Calculated properties

TiCoPtCu (#47), external pressure of 6 GPa / HSE06 / near-Fermi-level density of states (DOS, window half-width ≈ 0.2 eV): 0.173 states/eV per atom / average Fermi velocity: 4.992 10⁵ m/s
Ni6N (#162) / HSE06 / near-Fermi-level density of states (DOS, window half-width ≈ 0.2 eV): 0.397 states/eV per atom
Sc4Bi3S (#65) / HISS / near-Fermi-level density of states (DOS, window half-width ≈ 0.2 eV): 0.281 states/eV per atom
NiAs-type BeTe (P63/mmc), at 5 GPa / LDA / near-Fermi-level density of states (DOS, window half-width ≈ 0.2 eV): 0.161 states/eV per atom / average Fermi velocity: 5.682 10⁵ m/s
BaIrO3 (#194) / r2SCAN / near-Fermi-level density of states (DOS, window half-width ≈ 0.2 eV): 0.474 states/eV per atom
Mn3Sn (#223) / LDA (remark: not the ground state) / near-Fermi-level density of states (DOS, window half-width ≈ 0.2 eV): 0.851 states/eV per atom / spin polarization near EF: -49.57 % / largest local magnetic moment (spin contribution): 3.706 Bohr magnetons [measured: Mn3Sn (phase not stated): ordered moment = 3 μB (for Mn, approximate, non-collinear 120 degree order)]
TiWCSi (#160), -1.2% (0001) biaxial strain / PBEsol / near-Fermi-level density of states (DOS, window half-width ≈ 0.2 eV): 0.773 states/eV per atom / average Fermi velocity: 3.922 10⁵ m/s / strain energy: 2.760 meV/atom / mean biaxial stress (tension positive): -2.755 GPa
MnP-type MoAs / WC / near-Fermi-level density of states (DOS, window half-width ≈ 0.2 eV): 0.608 states/eV per atom
PtVMoTe6 (Cm) / HSE06 / near-Fermi-level density of states (DOS, window half-width ≈ 0.2 eV): 0.240 states/eV per atom
Sr2RuSnO6 (P4/mmm) / LDA / near-Fermi-level density of states (DOS, window half-width ≈ 0.2 eV): 0.425 states/eV per atom / spin polarization near EF: 4.32 % / largest local magnetic moment (spin contribution): 0.087 Bohr magnetons
ZnRhTe (#216), +1.2% (110) biaxial strain / PBEsol (remark: doubtful: the differences between the cells may be largely numerical noise or rounding) / near-Fermi-level density of states (DOS, window half-width ≈ 0.2 eV): 0.464 states/eV per atom
SnPbAs2 (R3m), +1.2% shear strain between [11-20] and [1-100] / rVV10 / near-Fermi-level density of states (DOS, window half-width ≈ 0.2 eV): 0.551 states/eV per atom / average Fermi velocity: 6.737 10⁵ m/s / strain energy: 0.280 meV/atom / shear stress: 0.266 GPa
Pd2InPb3 (Fmm2) / r2SCAN / near-Fermi-level density of states (DOS, window half-width ≈ 0.2 eV): 0.394 states/eV per atom / Hill-averaged shear modulus GH: 24.35 GPa / Hill-averaged Young's modulus: 65.91 GPa / polycrystalline Poisson's ratio ν (Hill average): 0.353 / longitudinal sound velocity vl (polycrystalline): 3.053 km/s / transverse acoustic velocity vT in polycrystalline form: 1.453 km/s
SrPd2Pb2 (#129), keeping the SrPd2Sn2 lattice / SCAN+rVV10 / near-Fermi-level density of states (DOS, window half-width ≈ 0.2 eV): 0.476 states/eV per atom
ZrHfCu (#129) / r2SCAN / near-Fermi-level density of states (DOS, window half-width ≈ 0.2 eV): 0.520 states/eV per atom
UNi2Si2 (#129) / PBEsol / near-Fermi-level density of states (DOS, window half-width ≈ 0.2 eV): 1.777 states/eV per atom / spin polarization near EF: 72.45 % / largest local magnetic moment (spin contribution): 1.431 Bohr magnetons / Hill-averaged shear modulus GH: 69.48 GPa / Hill-averaged Young's modulus: 184.4 GPa / elastic stiffness coefficient c11: 283.6 GPa
Ni2Ge (P63/mmc), +1.6% uniaxial strain along [11-20] / r2SCAN / near-Fermi-level density of states (DOS, window half-width ≈ 0.2 eV): 0.586 states/eV per atom / strain energy: 1.385 meV/atom / σ (uniaxial, tension positive): 2.481 GPa
CsNa2Bi (#59) / LDA / near-Fermi-level density of states (DOS, window half-width ≈ 0.2 eV): 0.161 states/eV per atom
MgIr2Al2 (#59) / r2SCAN / near-Fermi-level density of states (DOS, window half-width ≈ 0.2 eV): 0.272 states/eV per atom
RuPt2NiAl4 (#65) / TPSS / near-Fermi-level density of states (DOS, window half-width ≈ 0.2 eV): 0.334 states/eV per atom
Sn3Si6C (Imm2), +1% biaxial strain in the (001) plane / PBEsol (remark: doubtful: the k-mesh, or the interpolation on it, may be too coarse) / near-Fermi-level density of states (DOS, window half-width ≈ 0.2 eV): 0.135 states/eV per atom
Nb5Mo3 (#123), external pressure of 20 GPa / PBEsol (remark: doubtful: the k-mesh, or the interpolation on it, may be too coarse) / near-Fermi-level density of states (DOS, window half-width ≈ 0.2 eV): 0.666 states/eV per atom
Ta3W (#71), strained +1.8% in shear between [100] and [010] / rev-vdW-DF2 / near-Fermi-level density of states (DOS, window half-width ≈ 0.2 eV): 0.947 states/eV per atom / average Fermi velocity: 5.009 10⁵ m/s / strain energy: 1.133 meV/atom / shear stress: 1.167 GPa
Ti3SeTe5 (#156), strained +4.5% in shear between [1-100] and [11-20] / rev-vdW-DF2 / near-Fermi-level density of states (DOS, window half-width ≈ 0.2 eV): 0.501 states/eV per atom / strain energy: 5.755 meV/atom / shear stress: 1.520 GPa